Calculated properties

HSE06-D3(BJ)//r2SCAN+rVV10 predicts that the reaction O-H* + MoCl5 → O-MoCl4* + HCl at a full inhibitor layer of HCOOH (bound by HCOOH + OH* → CHO2* + H2O; 4.1 per nm²), less one molecule per cell, on a-SiO$_2$ with a surface OH coverage of 4.1 per nm² (A = 1.45 nm² per cell) (remark: not checked against measurements; one patch of a glass that a learned potential made; the slab has a lower form) has a TS energy relative to separated reactants of 0.88 eV, an activation barrier relative to the adsorbed state of 1.89 eV, a ΔE$_{TS}$ = E$_{TS}$(with inhibitor) − E$_{TS}$(without inhibitor), best site on each surface of 1.39 eV, a final-state energy with products adsorbed, relative to reactants at infinite separation of -0.24 eV and a ΔE$_{rxn}$ (separated reactants → separated products) of 0.20 eV.
one-shot HSE06 on r2SCAN+rVV10 orbitals and geometries predicts that the 5-cation-layer free-standing (001) slab of C2/m θ-Al$_2$O$_3$ (indexed with a = 11.8 Å, b = 2.9 Å, c = 5.6 Å, no adsorbates) (remark: this method missed its lab check; the k-mesh can miss a band edge) has an E$_{vac}$ − E$_{VBM}$(bulk) on the side with the higher vacuum level of 9.40 eV and an IP (bulk VBM, lower-vacuum-level side) of 9.06 eV.
LAK ΔSCF on r2SCAN geometries predicts that an O atom (neighbours Ga at 1.89 Å (which has 4 O), Ga at 1.96 Å (4 O), Ga at 2.01 Å (4 O); 1.77 Å from the defect) at an O vacancy (charge +2; the missing O was bonded to 2 Ga and 1 Zn; nearest metals Ga at 1.8 Å, Ga at 2.0 Å, Zn at 2.3 Å, Zn at 3.0 Å and Zn at 3.7 Å) in low-density non-crystalline InGaZnO$_4$ (mass density 5.24 g/cm³) (remark: not checked against measurements; a learned potential made the glass; includes a lasting rearrangement of the glass; without the cell's charged background, about 0.2 eV higher per unit of positive charge) has an O 1s BE shift vs. mean O BE of the defect-free film of 0.72 eV.
ωB97X-D3(BJ) gives gaseous WCl5(NHMe2)⁻ (triplet, anion of: pentachloro(dimethylamine)tungsten) a zero-point energy of 2.804 eV.
ωB97X-D3(BJ) predicts that gaseous RhCl4⁺ (singlet, cation of: rhodium tetrachloride) has a Rh–Cl distance (center to ligand) of 2.117 Å, a minimum Cl-Rh-Cl angle of 109 ° and a widest Cl–Rh–Cl angle of 110 °.
r2SCAN gives zinc incorporated on the tantalum sublattice (Zn$_{Ta}$) in B-ditantalum pentoxide (remark: this charge state isn't settled) a Bader charge of the Zn atom in charge state +3 of 1.41 e.
PBEsol on HSE06 geometries gives the nitrogen interstitial paired with the nitrogen interstitial (N$_{i}$–N$_{i}$) in 4H-carborundum (4H polytype, charge +1, spin 1/2, about C1 symmetry, nucleus: Si with 2 N at 1.67 to 1.73 Å and 3 C at 1.79 to 2.24 Å, 1.67 Å from the atom with the most spin) (remark: this charge is never the stable one) a net unpaired spin inside the atomic Voronoi polyhedron of 0.012 electrons.
harmonic transition-state theory on RPBE//rev-vdW-DF2 gives SiClCH3* ⟶ SiCH3* + Cl* at the Ni-terminated (100) facet of δ-phase Ni2Si (lattice constants b < a < c) a lg(k$_{fwd}$/s⁻¹) at 200 °C of 12.0, a lg(k$_{fwd}$/s⁻¹) at 300 °C of 12.1, a lg(k$_{fwd}$/s⁻¹) at 400 °C of 12.2 and a lg(k$_{rev}$/s⁻¹) at 300 °C, site-normalised, unit coverages of 10.2.
optB88-vdW//rev-vdW-DF2 gives MoO$_2$I(ads) on O-precovered Mo(110) with an O areal density of 6.2 × 10^14 cm⁻² (in-plane cell area 1.12 nm²) (remark: the same calculation in rev-vdW-DF2 missed its lab check on clean surfaces; the layer rearranges into a higher form than its reference, and a lower one may exist; a bond is so stretched that an adsorbate may be little more than its pieces; an adsorbed state may be short-lived) an adsorption energy difference from the bare surface (positive if weaker) of 1.66 eV.
CCSD(T)//ωB97X-D3(BJ) predicts that gaseous Ge2H6 (name: digermane) (remark: not checked against measurements) has an adiabatic ionization energy (AIE) of 9.35 eV.
r2SCAN+rVV10 gives hexafluoroacetylacetone (enol) adsorbed on bare Ni(111) (intact molecule, surface coverage 1.20 nm^-2) a shortest bond from adsorbate O to surface Ni of 2.01 Å, a shortest bond from adsorbate C to surface Ni of 1.93 Å, a largest change in C–O bond distance upon adsorption of 0.133 Å, a largest Δr(C–C) upon adsorption of 0.083 Å and a largest change in O–H bond distance upon adsorption of -0.035 Å.
r2SCAN with HSE06 band edges gives cobalt incorporated on the titanium sublattice (Co$_{Ti}$) in cubic perovskite strontium titanium trioxide (remark: such peaks were too low in GaN; this method missed its lab check on levels) a vertical emission energy for radiative electron capture by the 0 state of 1.45 eV.
harmonic transition-state theory on r2SCAN+rVV10//rev-vdW-DF2 gives the reaction Co(Cp)* + O* → Co* + cyclo[CH(O)CHCHCHCH]* on Co(0001) (remark: the same calculation in rev-vdW-DF2 missed its lab check on barriers; the saddle is only one stage's, and another may be higher; a lower path, on which other bonds change too, may exist; DFT didn't follow the whole path) a log10 of the forward reaction rate per site in s⁻¹ at unit coverages and 200 °C of -12.1, a log10 of the forward reaction rate per site in s⁻¹ at unit coverages and 300 °C of -8.0, a log10 of the forward reaction rate per site in s⁻¹ at unit coverages and 400 °C of -5.0 and a lg(k$_{rev}$/s⁻¹) at 300 °C, site-normalised, unit coverages of 0.3.
r2SCAN gives an In atom (bonded to 6 O at 2.14 to 2.37 Å) in In-Ga-Zn oxide (amorphous, 2:2:1 metal atomic ratio) (quenched, defect-free, sample ID 7) (remark: such values missed their lab check, which had only other elements; a learned potential made the glass) a C_Q(¹¹⁵In) of -134 MHz and an electric field gradient asymmetry parameter of 0.63.
DD-RSH-CAM predicts that boron incorporated on the tungsten sublattice (B$_{W}$) in tungstia (P2$_1$/c) (remark: this charge state isn't settled) has a B–O nearest-neighbour bond length for charge +3 of 1.35 Å, a displacement of B from the lattice site in charge state +3 of 1.50 Å, a B–O nearest-neighbour bond length for charge +2 of 1.35 Å, a displacement of B from the lattice site in charge state +2 of 1.44 Å, a B–O nearest-neighbour bond length for charge 0 of 1.39 Å and a displacement of B from the lattice site in charge state 0 of 1.05 Å.
HISS + transition-state theory with r2SCAN prefactors gives oxygen vacancy in amorphous mixed In–Ga oxide, metal ratio In:Ga = 1:2 (S7 (180-atom structural model)) (remark: a learned potential made the glass; not checked against measurements) a log10 D (cm²/s) at 100 °C, q = +2 of -35.0, a log10 D (cm²/s) at 200 °C, q = +2 of -27.6, a log10 D (cm²/s) at 300 °C, q = +2 of -22.7 and a log10 D (cm²/s) at 400 °C, q = +2 of -19.3.
PBEsol (partly with r2SCAN force constants) + T-matrix predicts that tin incorporated on the magnesium sublattice (Sn$_{Mg}$) in magnesium monoxide (charge state +2) (remark: not checked against measurements; the defect's scattering is probably a little low; a weak resonance can come from the cell's size) has a frequency of resonant phonon scattering of 4.6 THz.
PBE0-D3(BJ) gives the gas-phase reaction LaCl2Br → LaCl2 + Br a La-L bond length in the reactant (L = leaving ligand, bound through Br) of 2.735 Å, a cumulative Wiberg-Mayer bond order of the leaving ligand to the remaining fragment of 1.02, a relaxed force constant of the bond that breaks of 137 N/m, a net charge on the dissociating ligand in the undissociated reactant from Bader analysis of -0.69 e and an electronic dissociation energy with fragments kept at their geometries in the reactant of 466 kJ/mol.
HSE06 on r2SCAN+rVV10 geometries gives polar orthorhombic (Pca2_1) HfO$_2$, La on 6.25% of cation sites, Al on 6.25% of cation sites, compensating O vacancies on 3.12% of O sites (unstressed, one Hf$_{28}$La$_2$Al$_2$O$_{62}$ SQS, +P to −P along the lowest unconstrained path located, 32 f.u. switched) (remark: not checked against measurements; the polar phase is strongly distorted; the path passes a structure below both polar states) a transition-state energy for polarization switching, relative to the initial polar state of 12.0 meV per formula unit.
rev-vdW-DF2//r2SCAN+rVV10 predicts that the reaction Cl* + H* → HCl(g) (recombinative desorption) at the two atoms of one dimer (Si-Cl and Si-H) on otherwise adsorbate-free Si(001) 2×1 surface with one P atom in the subsurface directly under the adsorption site (A = 2.36 nm² per surface cell) (remark: not checked against measurements) has a net reaction energy to the desorbed, separated products of 2.66 eV.
optB88-vdW//rev-vdW-DF2 gives the reaction I2* → 2 I* on N-terminated ε-TaN(10-11) (remark: the same calculation in rev-vdW-DF2 missed its lab check; no saddle, as the path falls straight to the products; a reactant or product has no intact minimum) a top of the proposed energy profile, with the gas-phase reactant as the zero of energy of -2.66 eV.
LC-ωPBE-D3(BJ)/SMD//B3LYP-D4 predicts that the aqueous Ge(GeH$_3$)$_2$F–H + F⁻ reaction (Ge–H scission, cluster model of germanium) (3 additional explicit water molecules, 1 M etchant, associative mechanism) (remark: this method missed its lab check; the change with temperature is unreliable; ωB97M-V's barriers for Ge and SiGe are far above those from measured etch rates) has a lg(k/s⁻¹) per bond from Eyring theory at 80 °C and c(etchant) = 1 mol/L of -13.5.
r2SCAN+rVV10 gives a 180° domain wall on the (010) plane of Pca2_1 Hf$_{0.964}$Y$_{0.018}$Nb$_{0.018}$O$_2$ (inverted tetragonal order, polar layers lined up across the wall, wall region of Pbca type, single disorder realization, 168 sites) (remark: not checked against measurements; its three steps pass no Y) a mean barrier for the wall to move one step, held flat (with oxygen crossing the cation plane) of 275 mJ/m².
r2SCAN predicts that an N vacancy near the interface of Si3N4 on Si(001) (0.1 Å into the Si from interface 1) (remark: one site in one model; shallow levels aren't counted) has a stable charge state at the Si VBM of 1 e and a stable charge state with the Fermi level at the conduction band minimum of Si of -1 e.